With SevenNet-0+D3(BJ) (machine-learned potential), we obtain for BiSb3Te6 in R3m, no. 160 (ε_biax = +1% in the (0001) plane, all other strains zero) an elastic strain energy of 1.796 meV atom⁻¹ and a mean in-plane stress σ∥ (positive = tensile) of 0.864 GPa.

With SCAN, we obtain for an atomically thin sheet of MoSTe (in-plane strain: +3%, biaxial) an elastic strain energy of 24.19 meV atom⁻¹ and an avg. in-plane σ2D (tension > 0) of 3.733 N/m.

With DFT (PBEsol), we obtain for zinc-blende InN ((001) biaxial strain, ε = -1%) an elastic strain energy of 1.439 meV atom⁻¹ and a mean in-plane stress σ∥ (positive = tensile) of -1.376 GPa.

With DFT (PBE), we obtain for In2GaAs3 in P63mc, no. 186 ((0001) biaxial strain, ε = -0.5%) an elastic strain energy of 0.536 meV atom⁻¹ and a mean in-plane stress σ∥ (positive = tensile) of -0.579 GPa.